Relaxed structures from a DFT study of the gas-phase addition MoO2(acac)2 + Si2H6 → Mo(SiH3O)2(acac)2; acac: acetylacetonate

They can include metastable forms and fragments. Learned potentials proposed many of the starting structures.

A free molecule (10 C, 20 H, 1 Mo, 6 O and 2 Si atoms, triplet), relaxed in ωB97X-D3(BJ):
39
pbc="F F F"
Mo 0.126 -0.133 -0.942
C -2.494 -2.802 1.303
H -3.357 -2.122 1.245
H -2.45 -3.266 2.296
H -2.641 -3.582 0.539
C -1.244 -2.034 0.967
O -1.277 -1.43 -0.157
C -0.151 -2.046 1.85
H -0.261 -2.621 2.769
C 1.09 -1.428 1.621
C 2.203 -1.602 2.622
H 1.905 -2.21 3.486
H 2.533 -0.608 2.962
H 3.06 -2.074 2.117
O 1.39 -0.712 0.609
C 2.753 3.205 -1.923
H 2.885 4.222 -1.531
H 2.475 3.252 -2.987
H 3.705 2.656 -1.858
C 1.693 2.431 -1.181
O 1.523 1.238 -1.583
C 0.986 3.05 -0.129
H 1.237 4.085 0.099
C 0.003 2.438 0.659
C -0.663 3.213 1.766
H -0.521 2.673 2.715
H -1.746 3.248 1.57
H -0.274 4.235 1.861
O -0.408 1.233 0.532
O -1.177 0.665 -2.068
Si -2.816 0.582 -2.053
H -3.352 0.9 -0.701
H -3.296 -0.766 -2.457
H -3.348 1.583 -3.016
O 0.806 -1.539 -2.02
Si 0.37 -3.108 -2.201
H -1.018 -3.234 -2.722
H 1.299 -3.761 -3.159
H 0.454 -3.831 -0.9

A free molecule (10 C, 20 H, 1 Mo, 6 O and 2 Si atoms, singlet), relaxed in ωB97X-D3(BJ):
39
pbc="F F F"
Mo -0.945 -0.478 -0.174
C -0.571 1.368 3.754
H -0.085 2.278 4.128
H -1.627 1.361 4.066
H -0.094 0.48 4.195
C -0.515 1.256 2.254
O -1.013 0.182 1.779
C 0.028 2.305 1.489
H 0.407 3.171 2.03
C 0.054 2.358 0.088
C 0.574 3.591 -0.605
H -0.225 4.002 -1.241
H 0.916 4.36 0.1
H 1.403 3.301 -1.27
O -0.345 1.433 -0.699
C 3.39 -1.101 -0.403
H 3.681 -0.131 0.028
H 3.454 -1.85 0.403
H 4.084 -1.373 -1.208
C 1.96 -1.024 -0.869
O 1.127 -0.648 0.028
C 1.637 -1.361 -2.189
H 2.458 -1.659 -2.841
C 0.343 -1.349 -2.752
C 0.159 -1.727 -4.2
H -0.512 -2.599 -4.255
H -0.341 -0.898 -4.723
H 1.108 -1.962 -4.699
O -0.727 -1.044 -2.14
O -2.759 0.023 -0.374
Si -3.839 0.746 0.624
H -3.315 2.059 1.096
H -5.101 0.987 -0.123
H -4.141 -0.098 1.811
O -0.984 -2.307 0.328
Si -0.116 -3.192 1.395
H 1.172 -3.615 0.779
H -0.89 -4.411 1.751
H 0.19 -2.435 2.639
